{"compound": "amorphous SiO2 surface with 4.1 fluorine atoms per square nanometer", "system": "etch step (*O)2SiF2 + H2O(g) → (*O)SiF2(OH) + *OH (H2O breaking the Si-O back bond; once the site has reacted with 1 HF), at the Si that starts bonded to F at 1.56, F at 1.57, O at 1.60 and O at 1.60 Å, whose 1.60 Å bond breaks, 1.45 nm² cell", "method": "transition-state theory on RPBE//r2SCAN+rVV10", "remark": "r2SCAN+rVV10 missed its lab check on barriers; one patch of a glass that a learned potential made; one site of one small amorphous model; the surface is metastable, as it has a lower form", "log10 of the rate of crossing the barrier in s⁻¹ (from the gas at 1 Torr, per free site, 25 °C)": -16.3, "log10 of the rate of crossing the barrier in s⁻¹ (from the gas at 1 Torr, per free site, 250 °C)": -8.5, "log10 of the rate of crossing the barrier in s⁻¹ (from the gas at 1 Torr, per free site, 600 °C)": -4.2}
{"compound": "(110) surface of germanium with every outermost atom terminated by a single fluorine atom", "system": "etch step (*Ge)GeF3 + HF(g) → *GeH + GeF4(g) (HF breaking the last Ge-Ge back bond; once the site has reacted with 2 F2), 1.36 nm² cell", "method": "transition-state theory on r2SCAN+rVV10", "remark": "this method missed its lab check on barriers", "log10 of the rate of crossing the barrier in s⁻¹ (from the gas at 1 Torr, per free site, 25 °C)": -24.7, "log10 of the rate of crossing the barrier in s⁻¹ (from the gas at 1 Torr, per free site, 250 °C)": -12.9, "log10 of the rate of crossing the barrier in s⁻¹ (from the gas at 1 Torr, per free site, 600 °C)": -6.5, "log10 of the rate constant of crossing the barrier in s⁻¹ (from the adsorbed state, 25 °C)": -19.3, "log10 of the rate constant of crossing the barrier in s⁻¹ (from the adsorbed state, 250 °C)": -6.0}